Computed values

Compound & System & Theory & Remark & d_min(Co–Co) [angstrom] & Longest Co–Co bond length [angstrom] & r(Co_surf–Cl_ads) [angstrom] & r(Co_surf–Hf_ads) [angstrom] \\
\hline
Co(0001) (clean surface) & surface Co atom (bonded to 9 Co, and to Cl and Hf of the adsorbate; 0.1 Å above the adsorbate-free surface's top heavy atom) beside the adsorbed product of the step HfCl4 → HfCl3* + Cl*, adsorbed at an areal density of 1.19/nm² & r2SCAN+rVV10 & the product may have lower forms & 2.46 & 2.51 & 2.62 & 3.13 \\